Simulation summary

hexagonal Ni3InSn2 in P6/mmm | PBEsol | lowest optical phonon at the zone centre (negative if imaginary): 84.27 cm⁻¹
NiFe6Ge6 in Immm | PBEsol | volume: 12.8 Å³/atom
tetragonal ScPt6Bi in P4/mmm | r2SCAN | energy of formation: -0.56 eV/atom
Cs2LiBiCl6 in Fm-3m | r2SCAN | bulk modulus: 23 GPa
HfZr2MoN4 in C2 | PBEsol | density of states within about 0.4 eV of the Fermi level: 0.361 states/eV per atom
hexagonal PbS in P63mc, +2% biaxial strain in the (0001) plane, other dimensions held | GLLB-SC | hole mass (harmonic mean over directions): 0.783 m_e; vs experiment: unstrained PbS (Fm-3m): hole mass 0.1 m_e (approximate)
tetragonal W3Pt2Ni in P4/mmm | HSE03 | lowest optical phonon at the zone centre (negative if imaginary): 77.91 cm⁻¹
anti-ReO3 Cu3N | HSE06 | theoretical smallest direct gap: 1.688 eV; vs experiment: Cu3N (Pm-3m): smallest direct gap 2.22 eV (film, deposited at N2 flow ratio 0.7, 5.0 Pa, Tauc plot)
Cs2NbBr4I2 in I4/mmm | vdW-DF-C09 (remark: doubtful: a missing or small moment may come from starting with too little spin, or none) | density of states within about 0.2 eV of the Fermi level: 1.181 states/eV per atom
orthorhombic Mg2Pb3S3Se2 in Imm2, at 2 GPa | HSE06 | longest distance from Se to its first shell of neighbours: 2.959 Å | change in volume: -3.292 %
tetragonal LaLuV2O8 in I-4m2, -0.8% biaxial strain in the (100) plane | r2SCAN | lattice constant c: 6.338 Å | density: 5.438 g/cm³ | mean distance to the nearest neighbour: 1.816 Å | shortest distance from La to its first shell of neighbours: 2.370 Å | longest distance from La to its first shell of neighbours: 2.532 Å | strain normal to the (100) plane: 0.451 %
tetragonal Rb2HCl in P4/mmm | PET-OMAD-S (machine-learned potential) | energy of formation: -1.06 eV/atom
tetragonal Sc3Al2N5 in I-4m2 | PET-MAD-S 1.6 (machine-learned potential) | energy of formation: -1.72 eV/atom
orthorhombic AgBiSb2Te4 in Cmmm | r2SCAN | density: 7.327 g/cm³ | mean distance to the nearest neighbour: 3.067 Å
monoclinic ZrHf3Si3Ge in Pm, on the lattice of ZrTi3Si3Ge | HSEsol | theoretical band gap: 0.00 eV
tetragonal Co3Pd5 in P4/mmm, -1.5% biaxial strain in the (001) plane | TM | net moment: 0.93 μB/atom
monoclinic LaGdO3 in P2/c | PBEsol | net moment: 1.40 μB/atom
orthorhombic Y2OsNiGe4 in Amm2 | vdW-DF2 | energy of formation: -0.40 eV/atom
hexagonal RbCaLuF6 in P-6 | r2SCAN | elastic Debye temperature: 358.8 K
tetragonal Hf5Fe4Al in P4/mmm | PBEsol | net moment: 0.10 μB/atom
MgTi2O4 in Fd-3m | BEEF-vdW | density of states within about 0.4 eV of the Fermi level: 0.626 states/eV per atom
orthorhombic C10H6As4O4 in Fmmm, -2.4% biaxial strain in the (001) plane | r²SCAN+D3(BJ) | longest distance from H to its first shell of neighbours: 1.076 Å
HfCdGa2 in P4/mmm, on the lattice of HfZnGa2 | r2SCAN | bulk modulus: 168 GPa
monoclinic WHfTe4 in Cm | r²SCAN-L | density of states within about 0.2 eV of the Fermi level: 0.665 states/eV per atom